Simulation summary

With rev-vdW-DF2//r²SCAN+rVV10, we obtain for the etch step (*Si)2SiCl2 + Cl2(g) → (*Si)SiCl3 + *SiCl (Cl2 breaking the Si-Si back bond; once the site has reacted with 1 Cl2) on Cl-terminated Si(100)-(2×1), one Cl per dimer atom (1.18 nm² supercell) (remark: not checked against measurements; includes the strain of a crowded layer) an adsorption energy before reaction (negative if bound) of -0.20 eV and a reaction energy (from the separated reactants to the product) of -2.48 eV.
Calculations on the reaction O-H* + Ni(acac)2 → O-Ni(acac)* + Hacac (first ligand exchange) on α-cristobalite SiO2(101) with single silanols (one OH per surface Si) at 4.9 per nm² (1.63 nm² supercell) with rev-vdW-DF2//r²SCAN+rVV10 (remark: not checked against measurements) yield an adsorption energy before reaction (negative if bound) of -1.24 eV, a reaction energy (from the separated reactants to the separated products) of 0.80 eV, a reaction energy (from the separated reactants to the adsorbed products, before desorption) of -0.47 eV and a desorption energy of the gaseous product of 1.27 eV.